compound; symmetry; system; functional; result
silver indium selenide (AgInSe2); P4/nmm; (100) surface plane, 7.8 Å thick film; DFT-PBEsol; "average nearest-neighbor distance 2.607 Å; distance between the top and bottom atomic planes of the slab 6.530 Å; minimum distance between any two atoms 2.502 Å"
beta-zinc pyrovanadate(110); -; 15.1 Å thick film; DFT-PBEsol; "average nearest-neighbor distance 1.769 Å; distance between the top and bottom atomic planes of the slab 14.36 Å; minimum distance between any two atoms 1.697 Å"
Ge2BiSbTe5(010); Cm; 6.2 Å thick film; DFT-PBE; "average nearest-neighbor distance 2.794 Å; distance between the top and bottom atomic planes of the slab 3.616 Å; minimum distance between any two atoms 2.711 Å"
C; R-3m; sheet, 3 layers; rev-vdW-DF2; "average nearest-neighbor distance 1.423 Å; geometric thickness (center to center of the outermost atoms) 6.894 Å; mean interlayer distance 3.447 Å"
YCuAs2(100); P4/nmm; 3.9 Å thick film; DFT-PBEsol; "average nearest-neighbor distance 2.543 Å; distance between the top and bottom atomic planes of the slab 3.398 Å; minimum distance between any two atoms 2.419 Å"
W4Mo; C2/m; (100) surface, 12.9 Å film; DFT-PBEsol; "average nearest-neighbor distance 2.622 Å; distance between the top and bottom atomic planes of the slab 11.21 Å; minimum distance between any two atoms 2.513 Å"
beta-brass (CuZn); Pm-3m; (110) surface plane, 6.2 Å thick film; DFT-PBEsol; "average nearest-neighbor distance 2.502 Å; distance between the top and bottom atomic planes of the slab 4.299 Å; minimum distance between any two atoms 2.478 Å"
TiMo; -; (010) film, about 12 Å thick ({110} on the underlying cubic axes), with Al for the outermost Ti; DFT-PBE; "average nearest-neighbor distance 2.655 Å; geometric thickness (center to center of the outermost atoms) 9.533 Å; substituent–host NN distance in the slab 2.702 Å"
rocksalt calcium selenide(001); -; 8.8 Å thick film; DFT (r2SCAN); "average nearest-neighbor distance 2.934 Å; distance between the top and bottom atomic planes of the slab 6.026 Å; minimum distance between any two atoms 2.895 Å"
PtPd2(001); I4/mmm; 17.8 Å thick film; DFT-PBE; "average nearest-neighbor distance 2.781 Å; distance between the top and bottom atomic planes of the slab 15.75 Å; minimum distance between any two atoms 2.771 Å"
Ga2AlAsSb2(010); Imm2; 8.5 Å thick film; DFT-PBEsol; "average nearest-neighbor distance 2.550 Å; distance between the top and bottom atomic planes of the slab 7.002 Å; minimum distance between any two atoms 2.444 Å"
WAlBi; I4mm; (100) surface, 8.8 Å film; DFT-PBE; "average nearest-neighbor distance 2.712 Å; distance between the top and bottom atomic planes of the slab 7.470 Å; minimum distance between any two atoms 2.553 Å"
PdPtS2; -; (100) film, thickness ≈ 9 Å, indexed as {101} in the underlying tetragonal cell, O substituted for the outermost S; DFT-PBE; "average nearest-neighbor distance 2.180 Å; geometric thickness (center to center of the outermost atoms) 6.445 Å; substituent–host NN distance in the slab 2.024 Å"
BiCuSeO(100); P4/nmm; 5.9 Å thick film; DFT-PBE; "average nearest-neighbor distance 2.315 Å; distance between the top and bottom atomic planes of the slab 4.518 Å; minimum distance between any two atoms 2.185 Å"
Sr2CuO2Br2(100); I4/mmm; 8.0 Å thick film; DFT-PBE; "average nearest-neighbor distance 2.416 Å; distance between the top and bottom atomic planes of the slab 7.228 Å; minimum distance between any two atoms 1.911 Å"
W4GaS8(001); F-43m; 9.8 Å thick film; DFT-PBE; "average nearest-neighbor distance 2.335 Å; distance between the top and bottom atomic planes of the slab 7.663 Å; minimum distance between any two atoms 2.292 Å"